Calculated properties

Crystal; Symmetry; Functional; Average volume per atom [Å³/atom]
Ca4GaSb; P4/mmm; DFT (r2SCAN); 34
Sc3Pb; P63/mmc; r2SCAN+rVV10; 23